Computed values

[LAK] Li2AgSb (F-43m, cubic) (remark: doubtful: it includes the strain energy of another functional's geometry): formation energy = -0.40 eV/atom
[BEEF-vdW] Sc4Os3Ru3Co2 (R-3m, rhombohedral), SL with (m, n) = (2, 2): magnetization M = 0.12 Bohr magnetons per atom
[hybrid DFT (HSE06)] MgZrCo2Ni2 (Imm2, orthorhombic), SL with (m, n) = (1, 1) (remark: doubtful: the cells may be in different spin or electronic states, so their differences needn't come from the stated change): magnetization M = 0.69 Bohr magnetons per atom
[TASK] ScCoB2 (Amm2, orthorhombic): N(E) within ~0.4 eV of EF = 0.567 states/eV per atom